First-principles data

## wurtzite ZnO in P63mc
r²SCAN results
enthalpy of formation: -1.64 eV/atom
observed: formation enthalpy -348.28 kJ/mol (zincite, 298 K)

## MgZn2O3 in R3m, gap: 3.96, wavelength: 222
Independent particles on r²SCAN's bands results
absorption onset (α = 1 μm⁻¹): 3.97 eV
independent-particle refractive index in the long-wavelength limit: 1.77